| formula | symmetry | theory | result |
|---|---|---|---|
| GeTaS3 | Pnma | r2SCAN meta-GGA | ΔEf -0.79 eV per atom |
| SnHfS2 | P63/mmc | r²SCAN+rVV10 | V/N 22.8 Å³/atom |